Simulation summary

formula	symmetry	functional	result
LaScPd$_2$	#166	DFT-r2SCAN	electrons per atom (filled shells, La 5d) 2.2; band centre from the Fermi level (filled shells, La 5d) -2.02 eV; electrons per atom (filled shells, La 4f) 0.2; band centre from the Fermi level (filled shells, La 4f) -2.08 eV; electrons per atom (filled shells, Sc 3d) 1.6; band centre from the Fermi level (filled shells, Sc 3d) -2.17 eV
LaSnSb2	C2221	r2SCAN+rVV10	electrons per atom (filled shells, La 5d) 2.2; electrons per atom (filled shells, La 4f) 0.2; band centre from the Fermi level (filled shells, La 4f) -1.49 eV; electrons per atom (filled shells, Sn 5s) 1.5; band centre from the Fermi level (filled shells, Sn 5s) -7.38 eV; electrons per atom (filled shells, Sn 5p) 2.4